Simulation summary

CuLiTeBr6 (space group R3, no. 146)
functional: r2SCAN+D4
conduction-band effective mass: 3.23 m_0

WIn2Ba3O9 (space group P-3m1, no. 164)
functional: DFT-r2SCAN
conduction-band effective mass: 2.32 m_0

ZrSeS (space group P3m1, no. 156)
functional: r2SCAN+D4
conduction-band effective mass: 0.69 m_0

tetradymite-type Sb2Te2Se (space group R-3m, no. 166)
functional: r2SCAN+rVV10
conduction-band effective mass: 0.12 m_0

Cd2LaSbO6 (space group R3, no. 146)
functional: DFT-r2SCAN
conduction-band effective mass: 0.34 m_0

CdSb2S4 (space group C2/m, no. 12)
functional: r2SCAN+D4
conduction-band effective mass: 0.45 m_0

Ga2PbO4 (space group Ama2, no. 40)
functional: DFT-r2SCAN
conduction-band effective mass: 1.19 m_0

NiMg2H4 (space group I41/a, no. 88), carriers: electrons
functional: HSE06 with spin-orbit coupling where it matters
conduction-band effective mass: 0.61 m_0

cristobalite-type BAsO4 (space group I-4, no. 82)
functional: DFT-r2SCAN
conduction-band effective mass: 0.67 m_0

β-As2Te3 (space group R-3m)
functional: DFT-r2SCAN
conduction-band effective mass: 0.08 m_0
observed: As2Te3 (C2/m): electron mass 0.36 m_e (300 K)

HfSrSeS2 (space group Pnma, no. 62)
functional: r2SCAN+rVV10
conduction-band effective mass: 0.50 m_0

SnHfS3 (space group Cmc21, no. 36)
functional: r2SCAN+rVV10
conduction-band effective mass: 0.78 m_0

RhAgCs2Cl6 (space group Fm-3m, no. 225)
functional: r2SCAN+rVV10
conduction-band effective mass: 0.47 m_0

SnMn2S4 (space group Cmmm, no. 65)
functional: DFT-r2SCAN
conduction-band effective mass: 0.47 m_0

Ga2CaN2 (space group P63/mmc, no. 194)
functional: HSE06 with spin-orbit coupling where it matters
conduction-band effective mass: 0.22 m_0

YTeCl (space group Pmmn)
functional: DFT-r2SCAN
conduction-band effective mass: 1.12 m_0

AuCl (space group I41/amd, no. 141)
functional: DFT-r2SCAN
conduction-band effective mass: 0.26 m_0

InCdPS (space group Pmn21, no. 31)
functional: DFT-r2SCAN
conduction-band effective mass: 0.12 m_0

Ga3GeS3 (space group R-3m, no. 166)
functional: r2SCAN+D4
conduction-band effective mass: 0.30 m_0

KAg3Se2 (space group C2/m)
functional: r2SCAN+rVV10
conduction-band effective mass: 0.16 m_0

kyawthuite (BiSbO4)
functional: DFT-r2SCAN
conduction-band effective mass: 0.75 m_0

In2SrSe2 (space group R-3m, no. 166)
functional: r2SCAN+rVV10
conduction-band effective mass: 0.51 m_0

B3 MgS
functional: r2SCAN+rVV10
conduction-band effective mass: 0.29 m_0

tetragonal InTlSe2
functional: r2SCAN+rVV10
conduction-band effective mass: 0.43 m_0